ring-C5 adsorbed on Ir(111), ring-C5: a ring of bare carbon atoms by rev-vdW-DF2 => shortest interfacial C–Ir bond, adsorbate C to surface Ir 2.02 Å, length of the longest C-C bond within the adsorbed species 1.60 Å
otherwise unpassivated AlN(10-10) surface, reaction Cl* + H* → HCl(g) (recombinative desorption) at two bonded surface atoms (Al-Cl and N-H), periodic surface cell, 1.23 nm² by HSE06-D3(BJ)//r2SCAN+rVV10 (remark: r2SCAN+rVV10 missed its lab check on barriers; no saddle was found) => activation energy 3.59 eV
single Pd atom on freestanding 1H-MoSe2 monolayer with an Se divacancy formed by removing the top and bottom Se atoms of one column, adsorption site, 79-atom periodic sheet by r2SCAN+rVV10 => HOMO energy relative to the vacuum level on the atom's side -5.47 eV, E_LUMO vs. vacuum level on the side with the atom -4.26 eV
amorphous In-Ga-Zn-O (In:Ga:Zn = 1:2:1), O atom (bonded to 2 In and 1 Ga; 3.70 Å from the defect) at an O vacancy holding two H (charge 0; as two H on metals; the missing O was bonded to 1 Ga and 3 Zn; nearest metals Zn at 1.7 Å, Zn at 1.9 Å, Zn at 1.9 Å, Ga at 2.4 Å and In at 3.5 Å) by LAK on r2SCAN geometries (remark: such values missed their lab check; a learned potential made the glass; includes a lasting rearrangement of the glass) => oxygen-17 quadrupolar coupling C_Q 5.03 MHz
clean In2O3(111) (bixbyite, space group Ia-3), surface O atom (bonded to 3 In, and to Si of the adsorbate; 0.2 Å above the adsorbate-free surface's top heavy atom) beside reacted SiMe3Cl (split into C3H9Si (on O) and Cl (on In)), 0.56 nm⁻² coverage by HSE06 ΔSCF on r2SCAN+rVV10 geometries (remark: its lab check passed, but had no case like this; other products may be lower) => EB(O 1s) (adsorbate-free surface E_vac = 0, calibrated to one experimental line) 535.84 eV, ΔEB(O 1s) relative to the substrate line 0.94 eV
zinc blende SiGe in F-43m, (V_Si–H_i) defect complex, ordered alloy, lowest-energy configuration for each charge state by DFT-HSE06 (remark: a charge isn't stable at this strain; not checked against measurements) => ε(+1/0) − E_VBM at +2% (001) biaxial strain, lowest-energy orientation -0.015 eV
the gas-phase reaction SnH3F → SnH2 + HF by transition-state theory on ωB97M-V//PBE0-D3(BJ) (remark: not checked against measurements) => log10 of the first-order rate coefficient at the high-pressure limit, in s⁻¹, at 200 °C -10.0, log10 of the first-order rate coefficient at the high-pressure limit, in s⁻¹, at 300 °C -5.8, log10 of the first-order rate coefficient at the high-pressure limit, in s⁻¹, at 400 °C -2.9
the gas-phase ion-pair formation e⁻ + W(C6H6)2 → W(C6H6)⁻ + C6H6⁺ + e⁻ by r2SCAN-D4//ωB97X-D3(BJ) (remark: not checked against measurements; a ground state's spin is unsure) => thermochemical reaction threshold ΔE(0 K) 12.19 eV
an isolated pair of neutral Si and Xe atoms, lowest electronic state found, relative to the separate atoms by scalar-relativistic CCSD(T) (remark: not checked against measurements) => potential energy of interaction with the atoms 1.6 Å apart 17.86 eV, potential energy of interaction with the atoms 1.8 Å apart 8.499 eV, potential energy of interaction with the atoms 2 Å apart 3.986 eV, potential energy of interaction with the atoms 2.2 Å apart 1.824 eV, potential energy of interaction with the atoms 2.4 Å apart 0.787 eV, potential energy of interaction with the atoms 2.6 Å apart 0.293 eV
Pca2₁ Hf0.5Zr0.5O2 with 3.12% Ca on cation sites, compensated by vacancies on 1.56% of O sites, film orientation (111), 0% biaxial strain, Zr16Hf15CaO63 simulation cell, one quasi-random structure by r2SCAN+rVV10 => average volume per cation 33.69 Å³, mean polar off-site displacement of the anion sublattice from fluorite 0.274 Å, average in-plane stress (positive = tensile, negative = compressive) 0.2 GPa
the reaction chain-C6* → CCCCC* + C* on Mo(110), chain-C6: a chain of bare carbon atoms by r2SCAN+rVV10//rev-vdW-DF2 (remark: the same calculation in rev-vdW-DF2 missed its lab check) => activation energy (Ea) relative to the adsorbed reactant state 1.62 eV
In4AsP3 in P-43m, interstitial Cr, an ordered alloy by DD-RSH-CAM (remark: a lower state may be missing; a charge may not be stable; this method missed its lab check on levels) => zero-phonon line energy E_ZPL for capture of an electron by the defect with charge +2 0.89 eV
isolated neutral K–Sr atom pair, lowest electronic state found, relative to the separated-atom limit by scalar-relativistic LDA (remark: not checked against measurements) => potential energy of interaction with the atoms 3.25 Å apart 0.225 eV, potential energy of interaction with the atoms 3.5 Å apart -0.039 eV, potential energy of interaction with the atoms 3.75 Å apart -0.188 eV, potential energy of interaction with the atoms 4 Å apart -0.257 eV
bare (110) face of NiAl, surface Al atom (bonded to 6 Ni and 4 Al, and to O of the adsorbate; 0.1 Å above the adsorbate-free surface's top heavy atom; one of 2 alike) beside reacted CO2 (split into O (on Al and Ni) and CO (on Ni)), 1.08 nm⁻² coverage by r2SCAN on r2SCAN+rVV10 geometries (remark: other products may be lower) => atoms-in-molecules (AIM) charge on Al in the ground state 1.82 e, final-state Bader charge of Al, including the core-hole charge 0.66 e
amorphous SiO2 surface bearing 4.1 OH per square nanometre, etch step (*O)3Si(OH) + HF(g) → (*O)2SiF(OH) + *OH (HF breaking the Si-O back bond), reactant-state bonds at one Si centre: r(Si–O) = 1.60/1.63/1.64/1.64 Å, cell area = 1.45 nm² by r2SCAN+rVV10 (remark: one patch of a glass that a learned potential made; one site of one small amorphous model; the surface is metastable, as it has a lower form) => d_Si-F (new bond, product) 1.58 Å, d_O-H (new bond, product) 0.96 Å
RuAl in Pm-3m, O trapped at a vacancy of Al, O next to 2 Al and 2 Ru, one Ru atom moved from its own site to a site of Al by r2SCAN+rVV10 on rescaled r2SCAN geometries (remark: not checked against measurements; the lone vacancy reconstructs, with one Ru atom moved from its own site to a site of Al) => interstitial O–vacancy binding energy without zero-point correction (positive = attractive) 0.85 eV, Eb(O–vacancy) for interstitial O (positive = bound, incl. r²SCAN ZPE) 0.87 eV
(10-13) twin boundary in WC-type WC by LAK + Landauer transport (remark: the same calculation in r2SCAN missed its lab check on pure metals' clean boundaries) => resistance-area product 10.0 fΩ m², electron reflection coefficient R (mean) 66.8 %, Landauer conductance per unit area 0.06669 ×10¹⁵ S/m²
a single Re adatom on monolayer WSe2, unreacted with the surface by HSE06+D3(BJ)//r2SCAN+rVV10 (remark: the same calculation in r2SCAN+rVV10 missed its lab check; rests on an intact structure that is metastable against reacting with the surface) => adatom binding energy Eb, free-atom reference (positive = bound) 0.78 eV
polar o-ZrO2 with 6.25% of the cations replaced by Si, Zr30Si2O64 SQS supercell, one configuration, matched to the polar phase's (111) plane at 0% biaxial strain, own lowest-energy orientation by r2SCAN+rVV10 => average Bader charge of Si 3.30 e, average Bader charge of Zr 2.69 e, average Bader charge of O -1.36 e
otherwise bare Si(001)-(2×1) with one P atom immediately beneath the site, reaction Cl* + H* → HCl(g) (recombinative desorption) at the two atoms of one dimer (Si-Cl and Si-H), periodic surface cell, 2.36 nm² by RPBE//r2SCAN+rVV10 (remark: not checked against measurements) => net reaction energy to the desorbed, separated products 2.31 eV
NiCl2(10-14), reaction Ni* + 2 Cl* + 2 CH3OH(g) → Ni vacancy + Ni(OCH3)2(g) + 2 HCl(g) at a top Ni atom (originally bonded to 5 Cl), 1.44 nm^2 surface supercell by RPBE//r2SCAN+rVV10 (remark: r2SCAN+rVV10 missed its lab check on which materials etch) => net reaction energy per atom removed 2.66 eV
one Co atom incorporated in the a-SiC:H network with 42% H, averaged over cells with only the lowest-energy site of each counted by HSE06 on r2SCAN geometries (remark: not checked against measurements; the glass is a bond-switching model; this method may prefer other sites; charge or spin leaves the guest in some cells) => charge-state transition level (+/2+) referenced to the VBM 0.00 eV
CaAu2 in Imma, crystal structure from r²SCAN, cell edges a, b, c in order of increasing length by HSE06 + Boltzmann transport with a constant relaxation time (remark: the same calculation in r2SCAN missed its lab check on Hall coefficients for a constant mean free path) => ordinary low-field Hall coefficient RH for B ∥ a at 295 K (negative for electrons) -4.30 ×10⁻¹⁰ m³/C, ordinary RH (B ∥ b, B → 0, 295 K) -1.44 ×10⁻¹⁰ m³/C, weak-field ordinary Hall constant at 295 K for a c-axis field (positive if hole-like) -2.29 ×10⁻¹⁰ m³/C, direction-averaged ordinary low-field Hall coefficient RH at 295 K (negative for electrons) -2.67 ×10⁻¹⁰ m³/C
amorphous-phase AlF3, reaction Al* + 3 F* + 3 H2(g) → Al vacancy + AlH3(g) + 3 HF(g) at a top Al atom (originally bonded to 5 F), 1.39 nm^2 surface supercell by rev-vdW-DF2//r2SCAN+rVV10 (remark: r2SCAN+rVV10 missed its lab check on which materials etch; one site of one small amorphous model) => net reaction energy per atom removed 8.79 eV